Computed values

zinc on the Ni sublattice at the Σ3 (111)[1-10] symmetric tilt grain boundary in NiAl with the CsCl structure, number of solute atoms per unit GB area = 1.76 nm⁻²; GGA-PBEsol (remark: not checked against measurements); minimum E_seg with respect to an equivalent bulk NiAl site (negative if bound) -0.50 eV